DFT results

TaAl [P-6m2], (11-20) surface, 8.8 Å film; DFT (PBE); work function: 3.78 eV
LiFeAs [P4/nmm], (100) surface, 5.7 Å film; revPBE (remark: doubtful); work function: 3.64 eV
CoAg [P-6m2], (11-20) surface, 6.8 Å film; RPBE; work function: 4.11 eV
NbTiO$_{4}$(100) slab [I-4m2, No. 119], 5.9 Å film; DFT-LDA; work function: 3.87 eV
TiHfGe$_{2}$Si$_{2}$(110) slab [F222, No. 22], 8.6 Å film; DFT (PBEsol); work function: 4.16 eV
BaNi2As2 [C2/m], (001) surface, 7.8 Å film; r2SCAN meta-GGA; work function: 4.13 eV
PdCo$_{2}$Mn(110) slab [P4mm, No. 99], 7.8 Å film; DFT (PBE); work function: 4.47 eV
HfSSe, neutral S vacancy in a sheet, under +2.4% of biaxial strain in its plane, 36-atom cell; DFT (PBEsol); work function: 4.78 eV
Al$_{3}$NiPt(11-20) slab [P3m1, No. 156], 4.1 Å film; r2SCAN meta-GGA; work function: 4.80 eV
Mg2Zn, (001) film, about 14 Å thick; DFT (PBEsol); work function: 3.45 eV
Si$_{3}$C$_{2}$Sn(11-20) slab [P3m1, No. 156], 3.5 Å film; DFT (PBE); work function: 4.36 eV
Li2Mg [Cmcm], (100) surface, 12.2 Å film; DFT (PBE); work function: 3.40 eV
NiPtSi$_{2}$(010) slab [Pmc2$_{1}$, No. 26], 5.8 Å film; DFT (PBEsol); work function: 4.82 eV
tetragonal WSi$_{2}$(101) slab [I4/mmm, No. 139], 9.0 Å film; AM05; work function: 4.91 eV; vs experimental value: WSi2 (I4/mmm): work function 4.7 eV (300 K)
FeCoTe2 [Imm2], (100) surface, 5.9 Å film; DFT (PBEsol); work function: 4.63 eV
TiNiGe [Pnma], (010) surface, 7.5 Å film; r2SCAN meta-GGA; work function: 4.46 eV
OsRuAl4 [C2/m], (100) surface, 12.5 Å film; DFT (PBE); work function: 3.18 eV
marcasite-type FeP2 [Pnnm], (010) surface, 16.8 Å film; DFT-LDA (remark: doubtful); work function: 5.43 eV
MgNi2Sn [Fm-3m], (110) surface, 6.6 Å film; DFT (PBE); work function: 4.26 eV
Pt2Al3, (10-10) film, about 11 Å thick, with Ga for the outermost Al; DFT (PBEsol); work function: 4.84 eV
TiSi [Cmmm], (010) surface, 6.3 Å film; revPBE; work function: 3.43 eV
Mo$_{2}$TiSi$_{6}$(001) slab [C222, No. 21], 19.5 Å film; r2SCAN meta-GGA; work function: 4.29 eV
MnLaAs, (100)-oriented film, about 8 Å thick (on the ordered crystal's own axes); r2SCAN meta-GGA (remark: doubtful); work function: 2.64 eV
alpha-ZrSi(010) slab, 5.7 Å film; DFT-LDA; work function: 4.01 eV
WHfN$_{2}$(11-20) slab [P-6m2, No. 187], 7.4 Å film; DFT (PBE); work function: 4.22 eV
Sn$_{2}$CuAu, (10-10)-oriented film, about 7 Å thick, with Bi for the outermost Sn; DFT (PBEsol); work function: 4.47 eV
WFe2Al [Fm-3m], (110) surface, 6.2 Å film; vdW-DF (remark: not the ground state); work function: 4.51 eV
Al$_{12}$Ta, (001)-oriented film, about 8 Å thick; r2SCAN meta-GGA; work function: 4.24 eV
SnIn$_{3}$(010) slab [Cm, No. 8], 11.0 Å film; DFT (PBEsol); work function: 3.99 eV
NbTa$_{2}$Si$_{6}$(001) slab [C222, No. 21], 19.8 Å film; r2SCAN meta-GGA; work function: 4.19 eV
VTiGe$_{4}$(110) slab [F222, No. 22], 8.6 Å film; rSCAN (remark: doubtful); work function: 4.14 eV
MoWNbS$_{6}$ [Cm, No. 8], isolated sheet, 2 layers; rev-vdW-DF2; work function: 5.95 eV